At the rev-vdW-DF2//r2SCAN+rVV10 level, AlEt3 adsorbed on bare α-Al2O3(0001) (coverage 0.73 per nm², intact) (remark: not checked against measurements; counts from the monomer, though the vapour can be largely dimers; at best metastable, as a reacted form is lower in r2SCAN+rVV10) shows an E_slab+ads − E_slab − E_ads,free of -2.56 eV.